DFT results

We ran RPBE//rev-vdW-DF2 on the reaction CH2C(O)CHC(CH2)O* → CH2C(O)CHC(CH)O* + H* on Mo(111) (remark: not checked against measurements) and found that its reaction energy with each species adsorbed separately is 0.04 eV.

When an In atom (neighbours O at 2.13, 2.17, 2.18, 2.18, 2.28 and 2.47 Å; nearest metal In at 3.09 Å; 4.49 Å from the defect) at an O vacancy (charge +1; the missing O was bonded to 2 In, 1 Ga and 1 Zn; nearest metals Ga at 1.8 Å, Zn at 1.9 Å, In at 2.7 Å, In at 2.7 Å and Zn at 3.3 Å) in a-InGaZnO (In:Ga:Zn = 2:1:2) is calculated with HSE06 on r2SCAN geometries (remark: a learned potential made the glass; this form is never the stable one in HSE06), the N_s↑ − N_s↓ in the atom's PAW sphere is 0.002 electrons, the p-electron spin moment of the atom within its PAW sphere is 0.001 electrons and the atomic d spin population ρ_d within the PAW radius is 0.001 electrons.

We ran r2SCAN + T-matrix and Boltzmann transport on Ni on C's site in 3C-SiC (space group F-43m) (neutral, 1e20 defects/cm³) (remark: this method missed its lab check; may not be converged in the phonon mesh) and found that its loss of lattice thermal conductivity (LTC) at room temperature is 72 % and its increase in thermal resistivity at room temperature is 5.1 m K/kW.

When H_i near the a-HfO2/a-Al2O3 interface (1.9 Å into the amorphous Al2O3 from interface 2, bonded to 1 O at charge +1, bonded to 2 Hf at charge -1) is calculated with DFT (r2SCAN) (remark: one site in one model; the H stays a proton, with its electrons on the stack's own atoms; its depth differs with its charge; the same calculation in HSE06 missed its lab check), the effective correlation energy U_eff at charge state 0 is -2.02 eV.